{"formula": "L12 VRh3", "xc": "OFR2", "density of states within about 0.2 eV of the Fermi energy [states/eV per atom]": 0.573, "average electron speed at the Fermi level [10⁵ m/s]": 4.951}
{"formula": "Pb4Sb2S", "sg": "I4/mmm", "xc": "PBEsol", "density of states within about 0.2 eV of the Fermi energy [states/eV per atom]": 0.339}
{"formula": "W2N3", "sg": "P63/mmc", "case": "at 3 GPa", "xc": "r²SCAN+D3(BJ)-ATM+SOC", "density of states within about 0.2 eV of the Fermi energy [states/eV per atom]": 0.362}
{"formula": "Ti3Sn", "sg": "Pm-3m", "case": "biaxial ε∥ = +0.8%, (001) plane", "xc": "LDA", "remark": "doubtful: the average over energy may be far from the value at the Fermi level itself, and can even change the other way", "density of states within about 0.2 eV of the Fermi energy [states/eV per atom]": 1.443}
{"formula": "TaRh", "sg": "P4/nmm", "xc": "HSE06", "density of states within about 0.2 eV of the Fermi energy [states/eV per atom]": 0.611}
{"formula": "LaGa2Si2", "sg": "P-3m1", "xc": "HSE06", "density of states within about 0.2 eV of the Fermi energy [states/eV per atom]": 0.307}
{"formula": "PdAg2Se", "sg": "Cmcm", "case": "biaxial ε∥ = -1.5%, (001) plane", "xc": "PBEsol", "density of states within about 0.2 eV of the Fermi energy [states/eV per atom]": 0.145, "energy relative to the unstrained structure [meV per atom]": 3.269, "mean in-plane normal stress in the tension-positive convention [GPa]": -2.018}
{"formula": "CoZn6Pd", "sg": "P4/mmm", "xc": "PBEsol", "density of states within about 0.2 eV of the Fermi energy [states/eV per atom]": 0.503}
{"formula": "ZrCo3B2", "sg": "P6/mmm", "xc": "OFR2", "density of states within about 0.2 eV of the Fermi energy [states/eV per atom]": 0.526}
{"formula": "CaMnIrGe2", "sg": "I-4m2", "xc": "r2SCAN", "density of states within about 0.2 eV of the Fermi energy [states/eV per atom]": 0.358, "degree of spin polarisation around EF [%]": 13.42, "maximum local spin moment [Bohr magnetons]": 3.334, "μ_orb of the most magnetic element [Bohr magnetons]": 0.044}
{"formula": "Ta2TiBi", "sg": "Cmcm", "case": "constrained to the Hf2TiBi lattice", "xc": "SOGGA11", "density of states within about 0.2 eV of the Fermi energy [states/eV per atom]": 1.037}
{"formula": "HfTiVS6", "sg": "P312", "xc": "rev-vdW-DF2", "density of states within about 0.2 eV of the Fermi energy [states/eV per atom]": 0.508, "degree of spin polarisation around EF [%]": 83.78, "maximum local spin moment [Bohr magnetons]": 0.938}